Simulation summary

Cs6ZnSnS6 (space group Cm), +2.4% biaxial strain in the (100) plane by PBEsol+D3(BJ) -> calculated band gap 1.98 eV
tetragonal SrCo$_{2}$As$_{2}$ (space group I4/mmm), +6.75% shear, axes [001] and [110] by LDA -> density of states within about 0.2 eV of the Fermi level 0.879 states/eV per atom, spin polarisation near the Fermi level 16.40 %, largest spin moment on one atom 0.294 μB
rhombohedral PbZnSSe (space group R3m) by PBEsol -> formation energy -0.46 eV/atom
trigonal ordered Si$_{0.5}$Ge$_{0.5}$ (space group P3m1), at 1 GPa by HSE06 -> calculated smallest direct gap 1.184 eV